We ran TASK on interstitial C near the interface of SiO2 on the polar faces of 4H-SiC (model 3) (0.9 Å into the amorphous SiO2 from interface 1, the Si face, (0001), of 4H-SiC against SiO2, bonded to 1 C + 1 H at charge +2, bonded to 1 C + 1 H + 1 Si at charge -2) (remark: one site in one model; shallow levels aren't counted; the defect moves or rebonds away from this site) and found that its stable charge state at the VBM of 4H-SiC is 2 e and its equilibrium charge state at EF = EC in 4H-SiC is 0.00 e.